PET-MAD (a learned potential) gives the Pb hop along Si(0)-Ge-O at a strain of +2.5% (Ge in place of Si(II), Si(001)/SiO2 interface, model A, entry #3, r(Si-Si) = 2.40 Å, θ(Si-O-Si) = 126°) an energy difference for the hop (final minus initial) of -3.26 eV.
PET-MAD (a learned potential) predicts that oxygen on +1%-strained Re_ML/W(110) has an E_ad of O at 1/4 ML coverage of -4.19 eV, a differential O chemisorption energy (1/4 → 1/2 ML) of -4.12 eV, a differential O adsorption energy from 1/2 to 1 ML of -3.59 eV and a ν_⊥(O) at 1/4 ML of 468 cm⁻¹.